the reaction of Rh(NH$_2$)$_3$F$_3$ with NH$_3$ to form Rh(NH$_2$)$_4$F$_2$ and HF in the gas phase was studied in ωB97X-D3(BJ) (remark: spin-contaminated), where its Rh–F interatomic distance for the bond that reacts in the first reactant equals 1.95 Å, its Rh-F Mayer BO (reacting bond, reactant 1) equals 0.70 and its Rh Hirshfeld charge (first reactant) equals 0.63 e.